Computed values

According to r2SCAN+rVV10, Nb8Mn (Fmmm) (at 4 GPa) has a mean density of states in a window of roughly ±0.2 eV centred on E$_F$ of 1.079 states/eV per atom.
According to MS1, Al$_5$NiTi$_4$ (P4/mmm) (remark: doubtful: it includes the strain energy of another functional's geometry) has an E$_{form}$ of -0.5 eV atom⁻¹.
According to HSE06, Sr2Y2O4IBr (P4mm) has an E$_{form}$ of -3.0 eV atom⁻¹.
At the r2SCAN level, RuKO$_3$ (P2$_1$/c) (-0.5% biaxial strain in the (001) plane) shows a largest local spin magnetic moment μ$_{spin}$ of 0.494 μB, a strain energy per atom of 0.159 meV/atom and an average in-plane stress (tensile positive) of -0.249 GPa.
According to PBEsol, Rb2AgF5 (P4/mmm) (-0.5% uniaxial strain along [100]) has a mean density of states in a window of roughly ±0.2 eV centred on E$_F$ of 0.654 states/eV per atom, a strain energy per atom of -0.010 meV/atom and a longitudinal stress in uniaxial tension (+) or compression (−) of -0.144 GPa.
At the r2SCAN level, CaBa$_3$O$_4$ (Cmmm) shows an average volume per atom of 19 Å³/atom.
At the r2SCAN+D3(BJ) level, HfW$_2$S$_5$Te (P3m1) shows an E$_{form}$ of -1.0 eV atom⁻¹.
At the r2SCAN+D3(BJ) level, SnBr$_2$I$_2$ (C2/c) (at 1.5 GPa) (remark: doubtful) shows a hole conductivity effective mass (directional harmonic mean) of 1.558 m₀.
At the PBEsol level, AgNiF$_4$ (Cmmm) shows a v$_L$ (polycrystal) of 4.557 km s⁻¹, a shear sound speed (polycrystalline) of 1.764 km s⁻¹ and an elastic Debye temperature θ$_D$ of 254.9 K.
According to OFR2, RuCr$_4$ (I4/m) has a theoretical energy gap of 0.0 eV.
According to HISS, C40 TiSi2 (P6222) has a mean density of states in a window of roughly ±0.2 eV centred on E$_F$ of 0.284 states/eV per atom.
Experimentally, MnCs2Cl4 (phase not stated) has a formation enthalpy of -333.8 kcal/mol (298 K, solution calorimetry). At the r2SCAN level, MnCs$_2$Cl$_4$ (I4/mmm) (remark: not the ground state) shows an E$_{form}$ of -2.1 eV atom⁻¹.
According to PBEsol, Al$_2$V$_3$C$_2$N$_3$ (R3m) has an E$_{form}$ of -0.9 eV atom⁻¹.
According to SevenNet-0 (machine-learned potential), Cd$_4$STe$_3$ (P3m1) has an E$_{form}$ of -0.5 eV atom⁻¹.
According to HSE12s, CrTa$_7$ (I4/mmm) (on the lattice of V7Cr) has a mean density of states in a window of roughly ±0.2 eV centred on E$_F$ of 0.740 states/eV per atom.
At the revTPSS level, PtCs$_2$Sb$_2$ (Cmcm) shows an average volume per atom of 39 Å³/atom.